First-principles data

reduced-density amorphous InGaZnO4 (ρ = 5.53 g cm⁻³), hydroxyl's O at interstitial H (charge +1) | r2SCAN with a full core hole (remark: such values missed their lab check; a learned potential made the glass; some sites aren't minima in HSE06; some sites include a lasting rearrangement of the glass) | shift of the centroid of the O K-edge absorption (relative to the same atom without the defect, mean over the 5 sites where it's bonded to 2 In and 1 Zn) 0.93 eV | shift of the centroid of the O K-edge absorption (relative to the same atom without the defect, mean over the 3 sites where it's bonded to 3 In) 1.14 eV | shift of the centroid of the O K-edge absorption (relative to the same atom without the defect, mean over the 4 sites where it's bonded to 1 In and 1 Ga) 0.89 eV | shift of the centroid of the O K-edge absorption (relative to the same atom without the defect, mean over the 3 sites where it's bonded to 1 In, 1 Ga and 1 Zn) 0.96 eV